Computed values

bare Rh(111), surface Rh atom (bonded to 9 Rh, and to W of the adsorbate; level with the adsorbate-free surface's top heavy atom) beside intact adsorbed WOCl4, coverage 1.01 per nm² by r2SCAN+rVV10 (remark: partly dissociated, with a bond stretched by over 18%; at best metastable, as a reacted form is lower) → shortest Rh–Rh bond length 2.61 Å, max. Rh-Rh bond distance 2.76 Å, Rh–W bond length to the adsorbate 2.45 Å